Simulation summary

When Ca2LaTaO6 (space group Pc) is calculated with DFT-r2SCAN, the maximum Pockels coefficient r_max is 3.70 pm/V, the maximum n³r is 30.8 pm/V and the largest n³r divided by the dielectric constant along the field is 1.19 pm/V. When La2AgAlS5 (space group Cmc21) is calculated with DFT-r2SCAN, the maximum Pockels coefficient r_max is 1.56 pm/V, the maximum n³r is 28.5 pm/V and the largest n³r divided by the dielectric constant along the field is 1.50 pm/V. When CaZnO2 (space group Pna21) is calculated with DFT-r2SCAN, the maximum Pockels coefficient r_max is 1.22 pm/V, the maximum n³r is 8.19 pm/V and the largest n³r divided by the dielectric constant along the field is 0.78 pm/V. We ran DFT-r2SCAN on Ba7Cl2F12 (space group P-6) and found that its maximum Pockels coefficient r_max is 0.24 pm/V, its maximum n³r is 1.01 pm/V and its largest n³r divided by the dielectric constant along the field is 0.11 pm/V. When defect chalcopyrite CdGa2Te4 is calculated with r²SCAN and r²SCAN+rVV10, the maximum Pockels coefficient r_max is 6.43 pm/V, the maximum n³r is 165 pm/V and the largest n³r divided by the dielectric constant along the field is 14.5 pm/V. We ran DFT-r2SCAN on Ga5P3Se3 (space group Pmm2) and found that its maximum Pockels coefficient r_max is 3.03 pm/V, its maximum n³r is 70.8 pm/V and its largest n³r divided by the dielectric constant along the field is 6.31 pm/V. When LiBrO4·3H2O (space group P63mc) is calculated with r²SCAN and r²SCAN+rVV10, the maximum Pockels coefficient r_max is 1.85 pm/V, the maximum n³r is 6.65 pm/V and the largest n³r divided by the dielectric constant along the field is 1.24 pm/V. We ran r²SCAN and r²SCAN+rVV10 on CuAlGeTe4 (space group I-4) and found that its maximum Pockels coefficient r_max is 9.77 pm/V, its maximum n³r is 403 pm/V and its largest n³r divided by the dielectric constant along the field is 29.2 pm/V. We ran r²SCAN and r²SCAN+rVV10 on AgInSnSe4 (space group I-4) and found that its maximum Pockels coefficient r_max is 7.46 pm/V, its maximum n³r is 165 pm/V and its largest n³r divided by the dielectric constant along the field is 15.4 pm/V. When CuAlTeS (space group Cc) is calculated with DFT-r2SCAN, the maximum Pockels coefficient r_max is 2.31 pm/V, the maximum n³r is 47.6 pm/V and the largest n³r divided by the dielectric constant along the field is 4.88 pm/V. When Ga2Se2S (space group Cc) is calculated with DFT-r2SCAN, the maximum Pockels coefficient r_max is 3.92 pm/V, the maximum n³r is 59.6 pm/V and the largest n³r divided by the dielectric constant along the field is 5.21 pm/V. We ran r²SCAN and r²SCAN+rVV10 on W2TeSe3 (space group P3m1) and found that its maximum Pockels coefficient r_max is 2.44 pm/V, its maximum n³r is 43.3 pm/V and its largest n³r divided by the dielectric constant along the field is 6.32 pm/V. We ran DFT-r2SCAN on Mg2(AsO4)F (space group Cc) and found that its maximum Pockels coefficient r_max is 0.66 pm/V, its maximum n³r is 2.83 pm/V and its largest n³r divided by the dielectric constant along the field is 0.41 pm/V. We ran r²SCAN and r²SCAN+rVV10 on TeSe3O (space group P1) and found that its maximum Pockels coefficient r_max is 19.1 pm/V, its maximum n³r is 583 pm/V and its largest n³r divided by the dielectric constant along the field is 24.0 pm/V. When zinc-blende GaP (space group F-43m) is calculated with DFT-r2SCAN, the maximum Pockels coefficient r_max is 1.61 pm/V, the maximum n³r is 46.2 pm/V, the largest n³r divided by the dielectric constant along the field is 4.06 pm/V and the refractive index (RI) is 3.06. Experimentally, it has a refractive index of 3.452 (zincblende, about 540-590 nm where possible). When HgIn4P4S (space group R3m) is calculated with r²SCAN and r²SCAN+rVV10, the maximum Pockels coefficient r_max is 7.30 pm/V, the maximum n³r is 212 pm/V and the largest n³r divided by the dielectric constant along the field is 14.2 pm/V.